First-principles data

ZnAu2Mg2 [Immm]
functional: r²SCAN
absorption of a small sphere in water (400 to 700 nm): 17 μm²/μm³
absorption of a small sphere in water (700 to 1350 nm): 3.6 μm²/μm³

Fe2(C2O4)(HPO4)2·4H2O [P21/c]
functional: r2SCAN+U+rVV10
mean spins with what they induce (Fe): 5 μB

C10H13BiCl2O2 [P-1]
functional: r2SCAN+rVV10
distance to the next valence band: 0.09 eV

CuCo2Y2 [Immm]
functional: r²SCAN
elastic constant (C44): 24.4 GPa
elastic constant (C55): 25.3 GPa
elastic constant (C66): 45.5 GPa